Calculated properties

vdW-DF2 predicts that a chalcopyrite In₀.₅Ga₀.₅P(110) slab (t_film = 6.0 Å) has an electron affinity of 4.79 eV. DFT (PBEsol) gives a (110)-oriented slab of zinc sulphide (thickness t ≈ 10 Å) an electron affinity of 3.61 eV. rev-vdW-DF2 predicts that a sheet of WSeTe [P63mc] (2 layers) (remark: doubtful) has an electron affinity of 4.68 eV. DFT (PBE) gives the (010) surface of β-TaNO [P21/c] (5.1 Å film) an electron affinity of 2.64 eV. r2SCAN meta-GGA predicts that an ordered In₀.₂Ga₀.₈As(112̄0) slab [R3m] (t_film = 8.1 Å) has an electron affinity of 3.91 eV. DFT (PBEsol) gives an ordered PbSe₀.₈Te₀.₂(100) slab [C2/m] (t_film = 12.6 Å) an electron affinity of 3.97 eV. DFT-LDA predicts that an ordered Hg₀.₄Zn₀.₆S₀.₈Se₀.₂(010) slab [Imm2] (t_film = 7.9 Å) has an electron affinity of 4.38 eV. DFT (PBEsol) gives a Ba₂HfO₄(001) slab [I4/mmm] (t_film = 6.8 Å) an electron affinity of 0.94 eV. r2SCAN meta-GGA gives the (0001) surface of α-quartz SiO2 [P3221] (5.5 Å film) an electron affinity of 4.59 eV. Experimentally, SiO2 (phase not stated) has an electron affinity of 0.9 eV. PBE+D4 predicts that a two-dimensional structure of ordered InTe₀.₅Se₀.₅ [R3m] (N = 3 layers) (remark: doubtful) has an electron affinity of 4.30 eV. DFT-LDA predicts that a (101̄0)-oriented slab of sodium bismuthide (≈9 Å thick, Na → Li substitution at the outermost Na sites) has an electron affinity of 3.13 eV. r2SCAN+D4 gives a magnesia(110) slab [Fm3̄m] (t_film = 10.4 Å) an electron affinity of 2.16 eV. When MgO (rocksalt, Fm-3m) is measured, the electron affinity is 0.85 eV (300 K). r2SCAN+rVV10 predicts that a two-dimensional structure of SnHfO₃ [R3̄] (1-layer) has an electron affinity of 1.91 eV. revPBE gives a two-dimensional structure of hafnium diselenide an electron affinity of 4.79 eV. PBE+D3 predicts that a two-dimensional structure of ordered GaSe₀.₅S₀.₅ (remark: doubtful) has an electron affinity of 3.72 eV. optB88-vdW predicts that a two-dimensional structure of ordered Sn₀.₂₅Ge₀.₇₅S₀.₅Se₀.₅ [Pm] (1-layer) (remark: doubtful) has an electron affinity of 3.61 eV. PW91 gives a SrCaOsH₆(110) slab [F4̄3m] (t_film = 7.8 Å) an electron affinity of 2.35 eV. DFT (PBE) predicts that the (11-20) surface of Ga3AlAs2Sb2 [P3m1] (6.3 Å film) has an electron affinity of 4.52 eV. DFT-LDA predicts that the (001) surface of TiGe2O6 [C2] (5.8 Å film) has an electron affinity of 5.30 eV. DFT-LDA gives a two-dimensional structure of Ge₂PBr [Pmn2₁] (N = 2 layers) an electron affinity of 4.61 eV. r2SCAN meta-GGA predicts that a Ca₂VN₃(001) slab [C2/c] (t_film = 11.5 Å) has an electron affinity of 2.69 eV. DFT (PBEsol) predicts that an ordered GaP₀.₄As₀.₆(112̄0) slab [R3m] (t_film = 7.9 Å) has an electron affinity of 4.13 eV. HSE06@PBE gives a two-dimensional structure of ordered In₀.₅Ga₀.₅S [P6₃mc] (1-layer) (remark: doubtful) an electron affinity of 4.22 eV. r2SCAN meta-GGA predicts that an α-quartz germania(0001) slab [P3₂21] (t_film = 5.7 Å) has an electron affinity of 5.80 eV.